SOGGA run on Ti₄Co₄Cu₄Ga₂AlIn (space group I-42m) finished: near-Fermi-level density of states (DOS, window half-width ≈ 0.4 eV) = 0.773 states/eV per atom, energy of mixing ΔE_mix (reference states: Ti₂Co₂Cu₂GaAl and Ti₂Co₂Cu₂GaIn, both in space group P-4m2) = -2.338 meV atom⁻¹
r2SCAN meta-GGA run on V8W (space group I4/mmm) finished: near-Fermi-level density of states (DOS, window half-width ≈ 0.4 eV) = 1.424 states/eV per atom
HSE06 hybrid DFT run on Ti₁₀CuSb₅ (space group C2), neutral Cu on the Ti site (6-fold site), simulation box of 32 atoms finished: near-Fermi-level density of states (DOS, window half-width ≈ 0.4 eV) = 0.535 states/eV per atom
SevenNet-0+D3(BJ) (machine-learned potential) run on RuAsSe (space group P2₁), Bi-on-As substitution (site 1 of 2), 1 of 12 replaced finished: ΔE_sub = 1.00 eV
HSEsol run on Hf₂TaS₅Te (space group Cm) finished: computed energy gap = 0.00 eV
rMS-RPBEl run on AgIn₅ (110) (space group P4/mmm), film 4.6 angstroms in thickness finished: work function φ = 3.92 eV
rev-vdW-DF2 run on MoZn3 (space group Pm-3m), (111) surface, 11.0 Å film finished: near-Fermi-level density of states (DOS, window half-width ≈ 0.2 eV) = 0.561 states/eV per atom
HSE06 hybrid DFT run on BaBi₂O₆ (11-20) (space group P-31m), film 5.6 angstroms in thickness finished: computed energy gap = 2.90 eV [experimental value: bulk BaBi2O6 (P-31m): optical gap = 1.93 eV (diffuse reflectance)]